r2SCAN gives a (115) slab of Ge1 Mg3 Pt5 (P4/nmm) an E_surf of 1.3 J/m².

r2SCAN predicts that As7 Cs4 Cu12 O32 Rb8 Sb1 (R3m) has a net magnetic moment μ of 0.0 μ_B/atom.

r2SCAN predicts that Pb8Fe2O11 (P4/nnc) has a highest magnetic moment on any atom of 3.65 Bohr magnetons, a saturation magnetisation μ_0M_s of 0.00 T and a ferromagnetic stabilization energy relative to the lowest competing magnetic order of -149 meV per magnetic atom.

HSE06 predicts that NaSr2AsO4 (Pmn21) has a theoretical minimum direct energy gap of 4.62 eV, a calculated density of 4.45 g cm⁻³ and an energy relative to competing phases of -8 meV per atom.